| Compound | System | Theory | Remark | Bader charge of the Al atom [e] | Total Bader charge of the ligands [e] | Outward displacement of the Al atom [Å] | Length of the Al atom's shortest bond to the surface [Å] | Number of the Al atom's remaining bonds to the surface |
|---|---|---|---|---|---|---|---|---|
| 5-fold site of α-AlF3(01-12) | top Al atom (originally bonded to 5 F) carrying 3 CF3COO (the surface has 3 F fewer), 1.92 nm² cell | r2SCAN+rVV10 | a state may be metastable | 2.64 | -2.58 | 1.35 | 1.79 | 3 |